Computed values

Calculations on the Na_Fe defect (next to 4 Fe and 4 Si) in Fe3Si [Fm-3m] (site fraction 1/24) with PBEsol+DMFT yield a largest lasting magnetic moment of any d shell in the paramagnetic regime of 2.380 μ_B and a largest instantaneous d-shell moment m_inst of 2.631 μ_B.
With PBEsol+DMFT, we obtain for the (10-10) FeMnAs surface [P-62m] (10.7 Å thick layer) a largest lasting magnetic moment of any d shell in the paramagnetic regime of 3.579 μ_B and a largest instantaneous d-shell moment m_inst of 3.716 μ_B.